Q: What does DFT (LDA) give for the Mg_Sb defect in Sb2Se2Te [R-3m] (1 out of 14) (remark: doubtful: it includes the strain energy of another functional's geometry)?
A: The energy of substitution is -1.63 eV.

Q: What does PET-OMAD-S (machine-learned potential) give for the Sc_La defect in CuLa2O4 [Cmce] (1 out of 8)?
A: The energy of substitution is -1.59 eV.

Q: What does r2SCAN+D3(BJ) give for the Ge_P defect in Br5Ca4P [C2/m] (1 out of 4)?
A: The energy of substitution is 2.85 eV.

Task: estimate the DFT (r2SCAN) result for the Sc_Zr defect in Mo2O8Zr [C2/m] (1 out of 4) (remark: doubtful: it includes the strain energy of another functional's geometry).
Answer: energy of substitution 2.92 eV

Task: estimate the DFT (r2SCAN) result for Ba substituting for Sr in SrPd4Ag [F-43m] (1 in 4).
Answer: energy of substitution 0.52 eV

Task: estimate the HSE06+D3(BJ) result for Cd substituting for Bi (next to 3 Bi) in Bi3Te2S [P-3m1] (1 in 18) (remark: doubtful: it includes the strain energy of another functional's geometry).
Answer: energy of substitution 0.89 eV

Task: estimate the DFT (r2SCAN) result for the Au_Pd defect in Ag2PdY3 [P4/mmm] (1 out of 4).
Answer: energy of substitution -0.11 eV

Task: estimate the DFT (PBEsol) result for Pt substituting for Nb (next to 2 Au and 12 Nb) in Nb3Au2 [I4/mmm] (1 in 15).
Answer: energy of substitution -0.01 eV